Calculations on dissociative ionization of gaseous RuH by electron impact to form Ru⁺ + H + 2 e⁻ with r2SCAN-D4//ωB97X-D3(BJ) (remark: not checked against measurements; includes a large, rough spin-orbit shift; an atom's spin-orbit lowering may be too small) yield a thermochemical reaction threshold ΔE(0 K) of 10.22 eV. With r2SCAN-D4//ωB97X-D3(BJ), we obtain for the electron-induced loss of a singly charged oxygen cation from gas-phase POI leaving neutral PI and 2 free electrons (remark: not checked against measurements) a thermochemical reaction threshold ΔE(0 K) of 19.91 eV.